Simulation summary

[N12] Mg2C3 [Pnnm], Ni substituting for C (2-fold site), 1 in 24: ΔE_sub = 3.93 eV
[HSE06] ScSbO4 [C2/c], N(O) (next to 2 Sb and 1 Sc), substitution level 1/16: ΔE_sub = 4.87 eV
[HSE06] Hg2SeTe [I-42d], S(Te), substitution level 1/8 (remark: doubtful: it includes the strain energy of another functional's geometry): ΔE_sub = 0.26 eV
[PBEsol] Hf2ZrIrAu2Al3 [Amm2], Ti(Zr), substitution level 1/4: ΔE_sub = 0.61 eV
[PBEsol] Cs3YF6 [P-1], Se(F) (site 1 of 3), substitution level 1/18: ΔE_sub = 5.26 eV
[r2SCAN+rVV10] Hf2TaAu [P4/mmm], Mo substituting for Ta, 1 in 8: ΔE_sub = -0.40 eV
[PET-OMat-S (machine-learned potential)] GaAl2P3 [P3m1], B(Ga) (site 2 of 2), substitution level 1/8: ΔE_sub = 1.43 eV
[PBEsol] Sr2HFCl2 [P-4m2], Br substituting for Cl, 1 in 16: ΔE_sub = 0.47 eV
[PBEsol] infinite-layer SrCuO2, Na(Sr), substitution level 1/8 (remark: doubtful): ΔE_sub = 3.81 eV
[PBEsol] NiNb2S4Se2, Te(S) (next to 3 Nb) in a sheet, substitution level 1/12: ΔE_sub = 0.92 eV
[LDA] ScAs3S6 [P21/m], Sn substituting for As (site 1 of 3), 1 in 12 (remark: doubtful: it includes the strain energy of another functional's geometry): ΔE_sub = -0.15 eV
[PBEsol] Ta2RuPt [I4/mmm], Fe substituting for Ru, 1 in 8: ΔE_sub = 0.63 eV
[LDA] Zn2SnSiAs4 [I-4], Cu(Zn) (site 1 of 2), substitution level 1/8 (remark: doubtful: it includes the strain energy of another functional's geometry): ΔE_sub = 0.86 eV
[MACE-MPA-0 (machine-learned potential)] Y8Sb3Te4S [R-3m], Mn(Sb), substitution level 1/6: ΔE_sub = 3.64 eV
[r2SCAN+D3(BJ)] Al2O3 [Pm], N(O) (site 8 of 9), substitution level 1/18: ΔE_sub = 5.36 eV
[SG4] Zr3S5Se [P1], Te substituting for Se, 1 in 4 (remark: doubtful: it includes the strain energy of another functional's geometry): ΔE_sub = 0.78 eV